Calculated properties

Q: What does PBEsol give for a thin film exposing the (100) face of titanium monosilicide (TiSi) (≈10-Å-thick layer)?
A: The theoretical energy gap is 0.00 eV.

Q: What does rev-vdW-DF2 give for a 2D sheet of ordered SnS0.5Se1.5 (Pm) (1-layer)?
A: The hole effective mass (harmonic mean over directions) is 0.404 m_e.

Q: What does PBE give for the (100) face of Sr2TiSnO6 (P4/mbm) (11.3-Å-thick slab)?
A: The E_vac − E_CBM is 3.92 eV.

Task: estimate the PBEsol result for Ni substituting for Ag (site 2 of 3) in Ag3Cu3Sn2 (Pm) (16.7% Ni).
Answer: cell parameter a 4.839 Å, b 4.442 Å, c 5.796 Å, mean distance between the dopant and its 12 nearest neighbours 2.802 Å and per-atom volume change ΔV/V0 -3.353 %